Crystal  Space group  Case  Theory  Mean distance from C to 3 C neighbours (for the defect's C) [Å]
4H-silicon carbide  P63mc  defect pair of antisite C on the Si sublattice and a S-on-C substitution, 4H polytype, charge +1, Cs symmetry  HSE06 at r²SCAN's lattice  1.574